amorphous InGaZnO4 (cooled at 3 K/ps), O atom (bonded to 2 In and 1 Ga; 3.22 Å from the defect) at an O vacancy (charge 0; the missing O was bonded to 2 In and 1 Zn; nearest metals Zn at 1.6 Å, In at 1.9 Å, In at 1.9 Å, Ga at 3.3 Å and Zn at 3.6 Å); r²SCAN (remark: such values missed their lab check; a learned potential made the glass); ¹⁷O quadrupolar coupling constant C_Q: 5.72 MHz; electric-field-gradient (EFG) asymmetry η: 0.43
In-Ga-Zn oxide (amorphous, 3:1:2 metal atomic ratio), O atom (bonded to 2 In, 1 Ga and 1 Zn at 1.85 to 2.37 Å), non-defective cell, melt-quench realization 5; r²SCAN with semicore states (remark: such values missed their lab check; a learned potential made the glass); ¹⁷O quadrupolar coupling constant C_Q: -3.45 MHz